Calculated properties

Task: estimate the r²SCAN+D4 result for CN2Zn (I-42d).
Answer: field gradient Vzz at N 1.79 10²¹ V/m², asymmetry η of the gradient at N 0.63 and frequency of ¹⁴N's highest NQR line 0.802 MHz

Task: estimate the r²SCAN+D4 result for Si(CN2)2 (Pn-3m).
Answer: field gradient Vzz at N 4.27 10²¹ V/m², asymmetry η of the gradient at N 0.00 and frequency of ¹⁴N's highest NQR line 1.583 MHz

Q: What does r²SCAN+D4 give for Al2CI4N2 (C2/m)?
A: The field gradient Vzz at N is -3.29 10²¹ V/m², the asymmetry η of the gradient at N is 0.61 and the frequency of ¹⁴N's highest NQR line is 1.465 MHz.